{"compound": "Zr₈Fe₂Pd", "space_group": "No. 12", "method": "DFT (r2SCAN)", "electric field gradient V_zz at Fe [×10²¹ V/m²]": 6.14, "Fe quadrupolar asymmetry parameter η_Q": 0.02, "electric field gradient V_zz at Pd [×10²¹ V/m²]": -3.64, "Pd quadrupolar asymmetry parameter η_Q": 0.70, "modulus of the palladium nuclear quadrupole coupling e²Qq/h [MHz]": 58.1, "highest zero-field quadrupole resonance frequency of the Pd nuclei [MHz]": 16.2}
{"compound": "Ni₅SbP", "space_group": "No. 123", "method": "DFT (r2SCAN)", "electric field gradient V_zz at Sb [×10²¹ V/m²]": 0.71, "Sb quadrupolar asymmetry parameter η_Q": 0.00, "modulus of the antimony nuclear quadrupole coupling e²Qq/h [MHz]": 9.34, "highest zero-field quadrupole resonance frequency of the Sb nuclei [MHz]": 2.80, "electric field gradient V_zz at P [×10²¹ V/m²]": 2.08, "P quadrupolar asymmetry parameter η_Q": 0.00}
{"compound": "Mg₂CuGa", "space_group": "No. 11", "method": "DFT (r2SCAN)", "electric field gradient V_zz at Cu [×10²¹ V/m²]": 1.47, "Cu quadrupolar asymmetry parameter η_Q": 0.90, "modulus of the copper nuclear quadrupole coupling e²Qq/h [MHz]": 7.84, "highest zero-field quadrupole resonance frequency of the Cu nuclei [MHz]": 4.42, "electric field gradient V_zz at Ga [×10²¹ V/m²]": -5.43, "Ga quadrupolar asymmetry parameter η_Q": 0.93}
{"compound": "ordered In₀.₅Ga₀.₅F₂", "space_group": "No. 63", "method": "DFT (r2SCAN)", "electric field gradient V_zz at In [×10²¹ V/m²]": 1.36, "In quadrupolar asymmetry parameter η_Q": 0.46, "modulus of the indium nuclear quadrupole coupling e²Qq/h [MHz]": 25.4, "highest zero-field quadrupole resonance frequency of the In nuclei [MHz]": 4.15, "electric field gradient V_zz at Ga [×10²¹ V/m²]": -6.33, "Ga quadrupolar asymmetry parameter η_Q": 0.02}
{"compound": "MnCr₂Se₂S₂", "space_group": "No. 216", "method": "DFT (r2SCAN)", "electric field gradient V_zz at S [×10²¹ V/m²]": 1.25, "S quadrupolar asymmetry parameter η_Q": 0.00, "modulus of the sulfur nuclear quadrupole coupling e²Qq/h [MHz]": 2.10, "highest zero-field quadrupole resonance frequency of the S nuclei [MHz]": 1.05}
{"compound": "PdAuZn", "space_group": "No. 107", "method": "DFT (r2SCAN)", "electric field gradient V_zz at Pd [×10²¹ V/m²]": 1.66, "Pd quadrupolar asymmetry parameter η_Q": 0.00, "modulus of the palladium nuclear quadrupole coupling e²Qq/h [MHz]": 26.5, "highest zero-field quadrupole resonance frequency of the Pd nuclei [MHz]": 7.96, "electric field gradient V_zz at Zn [×10²¹ V/m²]": 0.51, "Zn quadrupolar asymmetry parameter η_Q": 0.00}
{"compound": "C17H11Cl2N3Zn", "space_group": "P-1", "method": "r²SCAN+rVV10", "electric field gradient V_zz at Zn [×10²¹ V/m²]": 5.89, "Zn quadrupolar asymmetry parameter η_Q": 0.25, "modulus of the zinc nuclear quadrupole coupling e²Qq/h [MHz]": 17.4, "highest zero-field quadrupole resonance frequency of the Zn nuclei [MHz]": 5.15}
{"compound": "Ba₄Y₂Cu₅PdO₁₄", "space_group": "No. 69", "method": "r²SCAN+U", "electric field gradient V_zz at Ba [×10²¹ V/m²]": 7.65, "Ba quadrupolar asymmetry parameter η_Q": 0.98, "modulus of the barium nuclear quadrupole coupling e²Qq/h [MHz]": 43.7, "highest zero-field quadrupole resonance frequency of the Ba nuclei [MHz]": 25.1, "electric field gradient V_zz at Y [×10²¹ V/m²]": -1.59, "Y quadrupolar asymmetry parameter η_Q": 0.98}